With DFT (r2SCAN), we obtain for KSeF6 (space group R-3m) a hole effective mass m_h* in the (001) plane of 24 m₀.

With DFT (r2SCAN), we obtain for monoclinic Sc6Te3Se2S (space group C2/m, #12) an electronic DOS at the Fermi energy of 0.13 per eV per atom.